1. rhombohedral CaGeTe2 (R-3m, no. 166), at 3 gigapascals: HSE calculated smallest direct gap 2.061 eV
2. BaSrGe (F-43m), on the lattice of BaSrSi: HSE calculated smallest direct gap 0.561 eV
3. ZnTe (P6422), +2.4% biaxial strain in the (11-20) plane: HSE calculated smallest direct gap 1.249 eV, energy relative to the unstrained cell 9.267 meV/atom, mean in-plane stress, positive in tension 2.313 GPa [measured: unstrained ZnTe (F-43m): band gap 2.26 eV (bulk)]
4. CaSiN2 (I-42d): HSE calculated smallest direct gap 5.604 eV [measured: CaSiN2 (orthorhombic, Pbca): optical gap 4.16 eV (powder, diffuse reflection spectrum)]
5. monoclinic PbSrSe2 (C2/m, no. 12), same cell size and shape as SrSnSe2: r²SCAN calculated smallest direct gap 1.178 eV
6. monoclinic ScSeF (C2/m, no. 12), (001) biaxial strain, ε∥ = +2.25%, ε⊥ = 0: HSE06+D3 calculated smallest direct gap 2.776 eV, energy relative to the unstrained cell 9.326 meV/atom, mean in-plane stress, positive in tension 3.736 GPa
7. trigonal ordered AlAs0.5Sb0.5 (P3m1, no. 156): Hartree-Fock calculated smallest direct gap 6.337 eV
8. LaAlB2O6 (R-3): TM calculated smallest direct gap 5.066 eV
9. HfSnO4 (Cmmm), at 3 GPa: N12-SX calculated smallest direct gap 4.487 eV
10. orthorhombic Lu4PbBaO8 (Amm2, no. 38), (001) in-plane biaxial strain of +3%: GGA-PBEsol calculated smallest direct gap 2.805 eV
11. monoclinic MgSr2BaTe4 (P2/m, no. 10): HSE calculated smallest direct gap 2.072 eV
12. Au4Sn2Se3STe2 (P1): HSE calculated smallest direct gap 1.144 eV
13. monoclinic TiZr2SSe5 (Cm, no. 8), at 2 gigapascals: r2SCAN+D3(BJ) (remark: doubtful: the gap is so narrow that the bands may be crossed or inverted) calculated smallest direct gap 0.331 eV
14. KNaZnO2 (C2/c): r2SCAN+D3(BJ) calculated smallest direct gap 2.460 eV
15. γ′-GaSe, at 1 gigapascals: GLLB-SC calculated smallest direct gap 1.548 eV [measured: GaSe (ε, P-6m2) at ambient pressure: smallest direct gap 2.13 eV (single crystal, 4.2 K, magneto-optical absorption)]
16. trigonal Ga2BP3 (P3m1, no. 156), +2.4% axial strain along [0001] at fixed cross-section: evGW0@r2SCAN calculated smallest direct gap 1.879 eV
17. trigonal ordered In0.25Al0.75P0.75As0.25 (P3m1, no. 156), same cell size and shape as GaAl3P3As: WC calculated smallest direct gap 1.656 eV
18. trigonal Bi2Mg2Ca (P-3m1, no. 164), (0001) in-plane biaxial strain of +0.75%: HSE calculated smallest direct gap 0.963 eV
19. tetragonal SiS2 (I-42d), -0.8% biaxial strain in the (100) plane: GGA-PBEsol calculated smallest direct gap 2.935 eV
20. wurtzite Si0.5Ge0.5 (P63mc, no. 186), under +3.6% shear between [11-20] and [0001]: MN15-L calculated smallest direct gap 1.164 eV
21. rhombohedral ordered In0.2Ga0.8Sb (R3m, no. 160), at 4.5 gigapascals: HSE12s calculated smallest direct gap 0.861 eV
22. orthorhombic ScLu3S3O4 (Amm2, no. 38): r²SCAN calculated smallest direct gap 2.195 eV
23. delafossite InCuO2, under +3.6% shear between [0001] and [1-100]: SOGGA calculated smallest direct gap 0.696 eV
24. cubic PbIrScMg (F-43m, no. 216), same cell size and shape as MgScIrSn: LDA calculated smallest direct gap 0.409 eV
25. chalcopyrite AlAgS2, at 1 gigapascals: r2SCANh calculated smallest direct gap 3.234 eV [measured: AlAgS2 (chalcopyrite, I-42d) at ambient pressure: band gap 3.13 eV]
26. orthorhombic ordered YSc0.5In0.5N2 (Cmmm, no. 65), at 7.5 gigapascals: HSE calculated smallest direct gap 1.887 eV
27. orthorhombic ordered In0.4Ga0.4Al0.2Sb (Imm2, no. 44): evGW0@r2SCAN calculated smallest direct gap 0.973 eV
28. trigonal SiC (P3m1, no. 156): HISS calculated smallest direct gap 4.482 eV [measured: SiC (3C, F-43m): smallest direct gap 5.8 eV (X5v-X1c critical point transition, assigned with band calculation, reflectivity)]
29. W2SnS3Se3 (Cm), +0.8% biaxial strain in the (001) plane: r2SCAN50 calculated smallest direct gap 2.644 eV
30. monoclinic ordered Cs0.5K0.5SbO2 (C2, no. 5): GGA-PBEsol calculated smallest direct gap 2.354 eV
31. cubic SnSr2 (Fm-3m, no. 225): DD-RSH-CAM calculated smallest direct gap 0.942 eV
32. trigonal Sn3S2Se4 (P-3m1, no. 164), (0001) in-plane biaxial strain of +3%: r2SCAN+D3(BJ) calculated smallest direct gap 0.970 eV